formula & symmetry & system & functional & result \\
\hline
chalcopyrite MgSnAs₂ & - & (1 1 0) face, 6.5 Å thick layer & LDA & electron affinity 4.7 eV \\
ordered In₀.₅GaAl₀.₅O₃ & Cm, no. 8 & neutral Ga vacancy (V_Ga) (6-fold site), 30-atom supercell & PBEsol & mean outward shift of the defect site's first shell of neighbours 0.284 Å; largest shift of a host atom 0.653 Å \\